DFT results

- rhombohedral Li12TaBi3O16 (R3m): MACE-MPA-0 (machine-learned potential) volume 11 A^3/atom
- orthorhombic Ta4RuRh3Ga2Al2 (Imm2): r²SCAN volume 15 A^3/atom
- monoclinic SnSiGe2C (Cm): PET-OMAD-S (machine-learned potential) volume 19 A^3/atom
- monoclinic CaYAl2Si2 (C2/m): GGA-PBEsol volume 21 A^3/atom